When hexagonal Ti2MoAlC2 in P63mc (-3% isotropic strain within the (11-20) plane) is calculated with r²SCAN, the lattice constant a is 2.989 Å, the lattice constant c is 17.97 Å, the density is 5.665 g/cm³, the mean distance to the nearest neighbour is 2.171 Å, the shortest distance from C to its first shell of neighbours is 2.035 Å and the longest distance from C to its first shell of neighbours is 2.187 Å.
When trigonal B4Al2N5P in P3m1 is calculated with r²SCAN, the calculated band gap is 0.00 eV.
We ran r²SCAN on cubic Pb2ZrHfO6 in Fm-3m (remark: doubtful) and found that its hole mass (harmonic mean over directions) is 0.776 m_e.
We ran WC on cubic aluminium (Al) in Fm-3m (-1% isotropic strain within the (001) plane) and found that its density of states within about 0.2 eV of the Fermi level is 0.380 states/eV per atom and its mean Fermi velocity is 14.88 10⁵ m/s.
We ran MACE-MPA-0 (machine-learned potential) on FeMn3Te4 in C2/m and found that its formation energy is -0.07 eV/atom.
When a 2D sheet of Hf2S2SeTe (biaxially strained in plane by -1.2%) is calculated with GGA-PBEsol (remark: doubtful), the density of states within about 0.2 eV of the Fermi level is 0.150 states/eV per atom.
We ran rev-vdW-DF2 on rhombohedral GeSb2S4 in R3m (-2.4% isotropic strain within the (0001) plane) and found that its strain normal to the (0001) plane is 2.811 %.
We ran WC on hexagonal LaZn3C2 in P6/mmm and found that its volume is 13.4 Å³/atom.